Computed values

Crystal & Space group & Case & Functional & Remark & Conduction-band effective mass [m_0] & expt. \\
\hline
ordered Mg$_{0.1}$Cd$_{0.1}$Zn$_{0.8}$Se & P3m1 & +3% biaxial strain in the (10-10) plane, other dimensions held & r²SCAN & - & 0.12 & - \\
YScInN$_{3}$ & P3m1 & - & PW91 & - & 0.48 & - \\
ordered Sr$_{0.5}$Ca$_{1.5}$ZnN$_{2}$ & Amm2 & +0.75% biaxial strain in the (001) plane & r²SCAN & - & 1.30 & - \\
stannic oxide & - & isolated sheet & PBE & - & 0.36 & - \\
calcium nitride hydride & P$\bar{6}$m2 & at 6 GPa & LDA & - & 5.13 & - \\
ordered Sn$_{0.2}$Si$_{0.8}$C & R3m & - & GFN1-xTB (tight binding) & - & 0.66 & - \\
potassium chromate(VI) & Cmcm & - & LDA+U & doubtful & 5.37 & - \\
ordered Mg$_{0.4}$Zn$_{0.6}$O & Cm & +1.5% uniaxial strain along [100], other dimensions held & LDA & - & 0.25 & - \\
CaPbTi$_{2}$O$_{6}$ & P4mm & -2.4% uniaxial strain along [110] & PBEsol & doubtful & 0.73 & - \\
ordered Sn$_{0.2}$Ge$_{0.4}$Si$_{0.4}$ & Cm & - & optB86b-vdW & doubtful: the gap is so narrow that the bands may be inverted & 0.14 & - \\
GaPO4 & I-4 & +1.2% uniaxial strain along [110] & PBEsol & - & 0.56 & - \\
ordered BTa$_{0.5}$Nb$_{0.5}$O$_{4}$ & I$\bar{4}$m2 & - & LDA & doubtful & 3.38 & - \\
NaMnAs & P4/nmm & +2.4% biaxial strain in the (110) plane, other dimensions held & PBEsol & doubtful: the gap is so narrow that the bands may be inverted & 1.82 & - \\
ordered AlP$_{0.25}$As$_{0.75}$ & Cm & on the lattice of Ga4PAs3 & AM05 & doubtful & 0.32 & - \\
ordered Sn$_{0.5}$Ge$_{0.5}$S$_{0.5}$Se$_{0.5}$ & Pmc2$_{1}$ & - & rev-vdW-DF2 & doubtful & 0.30 & - \\
PbZnI$_{4}$ & P3m1 & -2.4% biaxial strain in the (0001) plane & PBE+D3(BJ) & - & 0.42 & - \\
cubic perovskite caesium cadmium bromide & - & - & LDA (VWN) & - & 0.12 & - \\
rutile TiO2 & P42/mnm & +1.5% biaxial strain in the (001) plane, other dimensions held & GFN1-xTB (tight binding) & - & 1.21 & unstrained TiO2 (anatase, I41/amd): electron mass 1 m_e (approximate) \\
LiNbS$_{3}$ & R$\bar{3}$ & - & PBEsol & - & 0.81 & - \\
ordered Zr$_{0.5}$Ti$_{0.5}$O$_{2}$ & Pnc2 & - & PBEsol & - & 2.59 & - \\
ordered GaTe$_{0.25}$Se$_{0.375}$S$_{0.375}$ & P3m1 & - & LDA & - & 0.11 & - \\
ordered CaZr$_{0.5}$Ti$_{0.5}$O$_{3}$ & I4/m & - & PBE & doubtful & 1.03 & - \\
SiGe$_{2}$N$_{4}$ & P2$_{1}$/m & +2% biaxial strain in the (010) plane & LDA & - & 0.35 & - \\
defect chalcopyrite HgAl$_{2}$Te$_{4}$ & - & - & PBE & - & 0.14 & - \\